Simulation summary

crystal & space group & case & method & remark & ΔE_f [eV atom⁻¹] & measured \\
\hline
CuZnO2 & P3m1 & - & DFT (PBEsol) & - & -0.9 & - \\
aluminum nitride & - & - & DFT (PBE) & - & -1.4 & formation enthalpy = -75.6 kcal/mol (hexagonal, 298 K) \\
CdZnAlGa3O8 & R3m & - & DFT-LDA & - & -2.3 & - \\
SiO2 & P21 & - & DFT (PBE) & - & -2.7 & SiO2 (phase not stated): formation enthalpy = -910.9 kJ/mol, or -3.147 eV/atom (298.15 K, solid) \\
CrSiTe3 & R-3 & sheet, 1 layer & rev-vdW-DF2 & - & 0.0 & - \\
intermetallic LaAgAl3 & I4mm, No. 107 & - & PET-MAD-S 1.6 (machine-learned potential) & - & -0.5 & - \\
Na9SbP2 & Immm & - & revPBE+D3 & - & -0.4 & - \\
HfSi2GeO8 & P-1 & - & DFT (PBE) & doubtful: it includes the strain energy of another functional's geometry & -2.5 & - \\
InSbSeTe2 & R3m, No. 160 & free-standing 2D crystal, 1L & PET-OMAD-S (machine-learned potential) & doubtful: it includes the strain energy of another functional's geometry & -0.2 & - \\
lanthanum hafnium zirconium oxide (La4Hf3ZrO14) & R-3m, No. 166 & - & MACE-MPA-0 (machine-learned potential) & - & -3.7 & - \\
SrRuO3 & I4/mcm & - & DFT (PBE) & - & -1.8 & - \\
titanium tungsten silicide (Ti3W2Si3) & P6_3/mcm, No. 193 & - & r2SCAN meta-GGA & - & -0.6 & - \\